- CoKBr<sub>3</sub> in No. 194, magnetic ordering: ferromagnetic: GGA-PBEsol DOS within ~0.2 eV of E<sub>F</sub> 0.925 states/eV per atom, spin polarisation near the Fermi level -62.76 %, maximum site-projected spin moment 2.250 μB